Simulation summary

Within r²SCAN, Co3PdGeSi3 in R3 is found to have a density ρ of 7.769 g/cm3, an average nearest-neighbor distance of 2.341 angstrom, a lattice constant a of 6.380 angstrom, a cell length c of 8.006 angstrom and a ⟨d⟩ from the Co site to its 13 NNs of 2.597 angstrom.
the francium palladium fluoride Fr2PdF5 in P4/mmm was studied in PET-MAD-S 1.6 (machine-learned potential), where its compression modulus equals 31 GPa.